According to hybrid DFT (HSE06), TlAgSc2Te4 in Cmcm, #63 has a computed energy gap of 0.81 eV.